[RPBE//rev-vdW-DF2] MoO2Cl2* + Si* → MoO2Cl* + SiCl* step on the (110) surface of Mo (remark: this method puts whole depositions too far uphill): reaction energy (each species adsorbed separately) = 0.01 eV
[rev-vdW-DF2] decomposition of adsorbed CCHCHCHCC to adsorbed CCHCHCHC and adsorbed atomic carbon on the Ru(0001) surface (remark: not checked against measurements): reaction energy (each species adsorbed separately) = -0.71 eV